Calculated properties

Al3Ga2In2N7 in R3m, rhombohedral, silicon-for-aluminum substitution (site 2 of 3), doped with 16.7% silicon; r2SCAN meta-GGA; lattice constant a 3.231 Å; lattice constant c 56.06 Å; mean distance from the doped site to its 4 nearest neighbours 1.876 Å; change in volume per atom -0.315 %
ZrTiSe4 in P2/m, Sb substituting for Se (next to 2 Ti and 1 Zr), 1 in 16; r2SCAN+D3(BJ); density of states within about 0.4 eV of the Fermi level 0.264 states/eV per atom
SiZr2 in I4/mcm, tetragonal, indium-for-zirconium substitution, substitution level 1/16; r2SCAN-L; density of states within about 0.4 eV of the Fermi level 0.620 states/eV per atom
Ga4PSb3 in R3m, rhombohedral; PBEsol+D3(BJ); density of states within about 0.4 eV of the Fermi level 0.057 states/eV per atom
L12 MnNi3 in Pm-3m, In substituting for Mn, 1 in 8; TM (remark: doubtful: it includes the strain energy of another functional's geometry); substitution energy 0.26 eV
N5Nb3Ti2 (001) surface in C2/m, monoclinic, 4.8 Å thick; r2SCAN meta-GGA; density of states within about 0.2 eV of the Fermi level 0.488 states/eV per atom
NiCu2Al2 in R3m, In substituting for Al (next to 6 Al and 6 Cu), 1 in 14; PET-MAD-S 1.6 (machine-learned potential); substitution energy 1.03 eV
F2Fe2OS2Sr2 in I4/mmm, tetragonal, neutral oxygen self-interstitial, 36 atoms/cell; r2SCAN meta-GGA (remark: doubtful); net spin moment of the cell 31.68 μB
L12 Al3Pu, neutral aluminum vacancy, 32 atoms/cell; DFT-LDA; density of states within about 0.4 eV of the Fermi level 1.164 states/eV per atom; net spin moment of the cell 0.000 μB; largest spin moment on one atom 4.795 μB
SrCa5Se6 in P-62m; HSE06 hybrid DFT; formation energy -2.07 eV per atom
I2RbTl in R3m, rhombohedral, cadmium-for-thallium substitution, substitution level 1/7; optB86b-vdW; net spin moment of the cell 0.999 μB; largest spin moment on one atom 0.305 μB
Pb4SSe2Te in P4/mmm, tetragonal; optPBE-vdW (remark: doubtful: the gap is so narrow that the bands may be inverted); electron effective mass 0.13 electron masses
Br6Cu2Mo in R-3, rhombohedral, two-dimensional structure, layer count 1; r2SCAN+rVV10; cleavage energy 0.28 J/m²
Al4Co5Ti (101) surface in P4/mmm, tetragonal, 8.4 Å thick; r2SCAN meta-GGA (remark: doubtful); magnetic moment 0.32 μB per atom
AuBa2 in I41/amd, tetragonal, zinc-for-gold substitution, substitution level 1/8; HSE06 hybrid DFT; density of states within about 0.4 eV of the Fermi level 0.758 states/eV per atom
SnGe4Si in Pm, Pb substituting for Sn (next to 3 Ge and 1 Si), 1 in 4; r2SCAN meta-GGA; density of states within about 0.4 eV of the Fermi level 0.053 states/eV per atom